{"formula": "La2RhZn7", "sg": "P-4m2", "xc": "DFT-r2SCAN", "electrons per atom (filled shells, Zn 3d)": 10, "band centre from the Fermi level (filled shells, Zn 3d) [eV]": -7.33}
{"formula": "Cs2ZnH4", "sg": "Pnma", "xc": "DFT-r2SCAN", "electrons per atom (filled shells, Cs 5p)": 6.0, "band centre from the valence band top (filled shells, Cs 5p) [eV]": -7.47, "electrons per atom (filled shells, Zn 3d)": 10, "band centre from the valence band top (filled shells, Zn 3d) [eV]": -4.74, "electrons per atom (filled shells, H 1s)": 1.6, "band centre from the valence band top (filled shells, H 1s) [eV]": -1.07}
{"formula": "cubic Cu4InZr", "sg": "#216", "xc": "DFT-r2SCAN", "electrons per atom (filled shells, In 5p)": 2.8, "band centre from the Fermi level (filled shells, In 5p) [eV]": -3.73}
{"formula": "orthorhombic ordered In0.5Ga0.5Cl2", "sg": "#62", "xc": "r2SCAN+rVV10", "electrons per atom (filled shells, Cl 3p)": 5.4, "band centre from the valence band top (filled shells, Cl 3p) [eV]": -2.40}
{"formula": "orthorhombic CGaRu2Sc", "sg": "#63", "xc": "DFT-r2SCAN", "electrons per atom (filled shells, Sc 3d)": 1.7, "band centre from the Fermi level (filled shells, Sc 3d) [eV]": -2.72, "electrons per atom (filled shells, Ru 4d)": 7.2, "band centre from the Fermi level (filled shells, Ru 4d) [eV]": -2.74, "electrons per atom (filled shells, Ga 4s)": 1.1, "band centre from the Fermi level (filled shells, Ga 4s) [eV]": -7.01}
{"formula": "triclinic Ag2I8NpPb", "sg": "#2", "xc": "r2SCAN+U", "electrons per atom (filled shells, Np 5f)": 3.9, "band centre from the valence band top (filled shells, Np 5f) [eV]": -1.84, "electrons per atom (filled shells, I 5p)": 5.3, "band centre from the valence band top (filled shells, I 5p) [eV]": -1.77}
{"formula": "tetragonal Ga4La3Y", "sg": "#123", "xc": "DFT-r2SCAN", "electrons per atom (filled shells, La 5d)": 2.2, "band centre from the Fermi level (filled shells, La 5d) [eV]": -1.91, "electrons per atom (filled shells, La 4f)": 0.2, "band centre from the Fermi level (filled shells, La 4f) [eV]": -1.02, "electrons per atom (filled shells, Y 4d)": 2.1, "band centre from the Fermi level (filled shells, Y 4d) [eV]": -2.19}
{"formula": "Bi3As", "sg": "Pmm2", "xc": "r2SCAN+rVV10", "electrons per atom (filled shells, Bi 6s)": 1.9, "band centre from the Fermi level (filled shells, Bi 6s) [eV]": -10.95, "electrons per atom (filled shells, Bi 6p)": 3.0, "band centre from the Fermi level (filled shells, Bi 6p) [eV]": -2.91, "electrons per atom (filled shells, As 4s)": 1.8, "band centre from the Fermi level (filled shells, As 4s) [eV]": -10.47}
{"formula": "monoclinic C16H16ClNO3", "sg": "#4", "xc": "r2SCAN+rVV10", "electrons per atom (filled shells, C 2p)": 2.7, "band centre from the valence band top (filled shells, C 2p) [eV]": -5.25, "electrons per atom (filled shells, H 1s)": 0.7, "band centre from the valence band top (filled shells, H 1s) [eV]": -5.68, "electrons per atom (filled shells, O 2p)": 4.2, "band centre from the valence band top (filled shells, O 2p) [eV]": -4.55}
{"formula": "Rb3Pu(PO4)2", "sg": "C2/m", "xc": "r2SCAN+U", "electrons per atom (filled shells, P 3p)": 1.1, "band centre from the valence band top (filled shells, P 3p) [eV]": -6.62, "electrons per atom (filled shells, O 2p)": 5.0, "band centre from the valence band top (filled shells, O 2p) [eV]": -4.34}
{"formula": "hexagonal Ir2S6Ta9", "sg": "#189", "xc": "DFT-r2SCAN", "electrons per atom (filled shells, Ir 5d)": 7.7, "band centre from the Fermi level (filled shells, Ir 5d) [eV]": -4.20, "electrons per atom (filled shells, Ta 5d)": 4.0, "band centre from the Fermi level (filled shells, Ta 5d) [eV]": -3.28, "electrons per atom (filled shells, S 3p)": 4.4, "band centre from the Fermi level (filled shells, S 3p) [eV]": -5.40}
{"formula": "tetragonal BiSbU", "sg": "#129", "xc": "r2SCAN+rVV10", "electrons per atom (filled shells, Sb 5s)": 1.5, "band centre from the Fermi level (filled shells, Sb 5s) [eV]": -8.87, "electrons per atom (filled shells, Sb 5p)": 3.4, "band centre from the Fermi level (filled shells, Sb 5p) [eV]": -2.09}